Formula & Space group & Theory & Result \\
\hline
BiSbSeTe2 & C2/m & PET-OMat-S+D3(BJ) (machine-learned potential) & GH 17.87 GPa; Young's modulus (Voigt–Reuss–Hill average) 45.82 GPa \\
Li2SrGeS4 & I-42m & PET-OMAD-S (machine-learned potential) & GH 21.52 GPa; Young's modulus (Voigt–Reuss–Hill average) 55.24 GPa; single-crystal elastic constant C11 84.23 GPa; single-crystal elastic constant C12 28.44 GPa; single-crystal elastic constant C13 29.04 GPa; single-crystal elastic constant C33 51.70 GPa \\
CsScMoWO8 & P3m1 & MACE-MPA-0 (machine-learned potential) & GH 16.23 GPa; Young's modulus (Voigt–Reuss–Hill average) 39.18 GPa; maximum phonon frequency at Γ (simulation cell) 949.4 cm-1; energy of mixing ΔE_mix (reference states: CsScMo2O8 and CsScW2O8, both in space group P-3m1) -0.356 meV per atom; Voigt-Reuss-Hill Poisson ratio ν_VRH 0.207; longitudinal sound velocity vl (polycrystalline) 3.429 km/s \\
CuAu-I-type GaSb0.5As0.5 & - & GGA-PBE & GH 32.46 GPa; Young's modulus (Voigt–Reuss–Hill average) 80.42 GPa; energy of mixing ΔE_mix (reference states: GaSb and GaAs, both in space group F-43m) 30.54 meV per atom; Voigt-Reuss-Hill Poisson ratio ν_VRH 0.239; longitudinal sound velocity vl (polycrystalline) 4.264 km/s; transverse elastic wave velocity in the polycrystal 2.498 km/s \\
MnNi3Ti2O8 & R-3m & rigid-ion Morse (force field) & GH 76.76 GPa; Young's modulus (Voigt–Reuss–Hill average) 198.8 GPa; maximum phonon frequency at Γ (simulation cell) 825.5 cm-1; energy of mixing ΔE_mix (reference states: Ni2TiO4 and Mn2TiO4, both in space group Fd-3m) 9.497 meV per atom; Voigt-Reuss-Hill Poisson ratio ν_VRH 0.295; longitudinal sound velocity vl (polycrystalline) 7.285 km/s \\
HfSnGe2O8 & Cm & GGA-PBE & GH 60.58 GPa; Young's modulus (Voigt–Reuss–Hill average) 161.6 GPa; Voigt-Reuss-Hill Poisson ratio ν_VRH 0.334; longitudinal sound velocity vl (polycrystalline) 6.211 km/s; transverse elastic wave velocity in the polycrystal 3.102 km/s; Debye temperature derived from elastic moduli 446.0 K \\
ordered Zn0.5Hg0.5Te & P-4m2 & MACE-MPA-0 (machine-learned potential) & GH 16.08 GPa; Young's modulus (Voigt–Reuss–Hill average) 42.28 GPa; energy of mixing ΔE_mix (reference states: HgTe and ZnTe, both in space group F-43m) 14.57 meV per atom; Voigt-Reuss-Hill Poisson ratio ν_VRH 0.315; longitudinal sound velocity vl (polycrystalline) 3.026 km/s; transverse elastic wave velocity in the polycrystal 1.573 km/s \\
LuAlTa2O8 & Immm & SevenNet-0 (machine-learned potential) & GH 86.75 GPa; Young's modulus (Voigt–Reuss–Hill average) 224.1 GPa; maximum phonon frequency at Γ (simulation cell) 798.1 cm-1; Voigt-Reuss-Hill Poisson ratio ν_VRH 0.291; longitudinal sound velocity vl (polycrystalline) 6.025 km/s; transverse elastic wave velocity in the polycrystal 3.270 km/s \\
W2NbC3 & Cm & SevenNet-l3i5 (machine-learned potential) & GH 168.8 GPa; Young's modulus (Voigt–Reuss–Hill average) 426.8 GPa; maximum phonon frequency at Γ (simulation cell) 689.1 cm-1; Voigt-Reuss-Hill Poisson ratio ν_VRH 0.264; longitudinal sound velocity vl (polycrystalline) 6.435 km/s; transverse elastic wave velocity in the polycrystal 3.644 km/s \\
TiNbSi4 & F222 & PET-OMat-S (machine-learned potential) & GH 116.3 GPa; Young's modulus (Voigt–Reuss–Hill average) 279.7 GPa \\
BaCd3O4 & Pm-3m & MACE-MPA-0 (machine-learned potential) & GH 48.31 GPa; Young's modulus (Voigt–Reuss–Hill average) 126.2 GPa; Voigt-Reuss-Hill Poisson ratio ν_VRH 0.306; longitudinal sound velocity vl (polycrystalline) 4.954 km/s; transverse elastic wave velocity in the polycrystal 2.617 km/s; Debye temperature derived from elastic moduli 346.8 K \\
AuCuSn2 & P-3m1 & GGA-PBEsol & GH 32.03 GPa; Young's modulus (Voigt–Reuss–Hill average) 86.19 GPa; single-crystal elastic constant C11 123.0 GPa; single-crystal elastic constant C12 82.91 GPa; single-crystal elastic constant C13 63.58 GPa; single-crystal elastic constant C33 173.2 GPa \\
AgSb & P4/mmm & PET-OMat-S (machine-learned potential) & GH 8.24 GPa; Young's modulus (Voigt–Reuss–Hill average) 23.71 GPa \\
InGaAl10N6P6 & P1 & SevenNet-0 (machine-learned potential) & GH 36.09 GPa; Young's modulus (Voigt–Reuss–Hill average) 95.96 GPa; maximum phonon frequency at Γ (simulation cell) 554.7 cm-1; energy of mixing ΔE_mix (reference states: GaAl5N3P3 and InAl5N3P3, both in space group Cm) -1.020 meV per atom; Voigt-Reuss-Hill Poisson ratio ν_VRH 0.329; empirically estimated Vickers hardness 5.449 GPa \\
LaYTa2O8 & C2 & MACE-MPA-0 (machine-learned potential) & GH 61.22 GPa; Young's modulus (Voigt–Reuss–Hill average) 160.0 GPa; maximum phonon frequency at Γ (simulation cell) 773.9 cm-1 \\
CoNiSi4 & P4/mmm & GFN1-xTB (tight binding) & GH 30.90 GPa; Young's modulus (Voigt–Reuss–Hill average) 85.71 GPa; energy of mixing ΔE_mix (reference states: NiSi2 and CoSi2, both in space group Fm-3m) -9.238 meV per atom \\